Computed values

| Compound | Symmetry | Theory | Energy of formation [eV per atom] |
|---|---|---|---|
| Sc5AlN6 | Cmmm | PET-OMat-S (machine-learned potential) | -1.78 |
| Mg2Zn2S3Se | Cmm2 | HSE06 hybrid DFT | -1.22 |